compound, space group, case, method, workfunction [eV]
Ag₃Sb(100), Pmmn, film 9.8 angstroms in thickness, PBEsol+D3, 4.5